Simulation summary

Within DFT-r2SCAN, a (112̄0)-oriented surface of AsISr₂ (R3̄m) (4.6 Å film) is found to have an E_vac − E_CBM of 2.03 eV. Within DFT (LDA), the (110) surface of SnSiGe2 (Imm2) (11.8 Å film, hydrogen-capped) is found to have an E_vac − E_CBM of 3.75 eV. Within DFT (LDA), a (112̄0)-oriented surface of AsO₆PbV (P312) (5.0 Å film) is found to have an E_vac − E_CBM of 5.58 eV. A (100)-oriented surface of HfO₄V (C2/m) (18.1 Å film) was studied in DFT-HSE06, where its E_vac − E_CBM equals 3.47 eV. Within DFT-HSE06, the (110) surface of Cs4KAu5 (P4/mmm) (5.9 Å film) is found to have an E_vac − E_CBM of 1.88 eV. Within TASK, a 2D sheet of Br₆Ca₂Hg (C2/m) (3 layers) is found to have an E_vac − E_CBM of 4.63 eV. In on the W site in a sheet of MoS₃SeW (1 in 6) was studied in DFT-HSE06 (remark: doubtful), where its E_vac − E_CBM equals 5.29 eV. Within DFT-r2SCAN, a (010)-oriented surface of Al₂AsGaP₂ (Imm2) (3.9 Å film) is found to have an E_vac − E_CBM of 3.57 eV.